Computed values

MgCdZn3Te5 [R3m], (11-20) surface, 6.6 Å film | DFT-PBEsol | electron affinity: 3.7 eV
orthorhombic GaAlBAs3 [Imm2], (010)-oriented surface, thickness t = 11.3 Å | DFT (r2SCAN) | electron affinity: 4.5 eV
HgTlCl, (100) film, ~9 Å thick, indexed on the ordered crystal's axes, outermost Cl replaced by Br | DFT (r2SCAN) | electron affinity: 3.6 eV
tetragonal CaAg2SnS4 [I-42m], (100)-oriented surface, thickness t = 6.1 Å | r2SCAN+D3(BJ)-ATM | electron affinity: 3.6 eV